r2SCAN+rVV10 gives ZnO in the wurtzite structure ((0001) film, εxx = εyy = +1%) (remark: not checked against measurements) a longitudinal sound speed along c at open circuit of 6.30 km/s.